Computed values

At the TASK level, GaIn3Se6 (R3, rhombohedral) shows a computed Eg^dir of 0.366 eV.
According to HSE06+D3(BJ), Zr3S3SeTe2 (Cm, monoclinic) (-3% biaxial strain in the (001) plane) has a computed Eg^dir of 0.588 eV.
At the DD-RSH-CAM level, SbI3Br2Cl6 (P-1, triclinic) (at 1.5 GPa) shows a computed Eg^dir of 2.697 eV.
At the QSGW level, H (Pa-3, cubic) shows a computed Eg^dir of 16.99 eV. In the lab, H2 (solid, P63/mmc) shows a band gap of 15.0 eV (solid molecular hydrogen).
At the DD-RSH-CAM level, MgAgBr3 (R-3) (on the lattice of MgAgCl3) shows a computed Eg^dir of 5.247 eV.
At the HISS level, Mg4SeTe3 (R3m, rhombohedral) shows a computed Eg^dir of 3.203 eV.
According to DFT-PBEsol, CaCu2SiSe4 (I-42m) has a computed Eg^dir of 1.202 eV.
According to DFT-PBEsol, SnGe2SiTe8 (P-4, tetragonal) has a computed Eg^dir of 0.209 eV.
At the HSE12s level, Ga3Al4P3As4 (R3m) (on the lattice of In3Al4P3As4) shows a computed Eg^dir of 1.527 eV.
At the MGGAC level, KHSe (Ama2, orthorhombic) shows a computed Eg^dir of 3.742 eV.
At the sX-LDA level, PtN2 (Pa-3, cubic) (+1.5% uniaxial strain along [001], other dimensions held) shows a computed Eg^dir of 1.875 eV.
At the hybrid DFT (HSE06) level, ZnCu2GeTe4 (I-42m, tetragonal) (+1.5% uniaxial strain along [100]) shows a computed Eg^dir of 0.540 eV, an energy relative to the unstrained structure of 0.838 meV per atom and a tension-positive uniaxial stress of 0.733 GPa.